Calculated properties

Within r2SCAN+rVV10, H6 K3 O6 Rh1 (R-3c) is found to have a volume of 11.0 Å³/atom.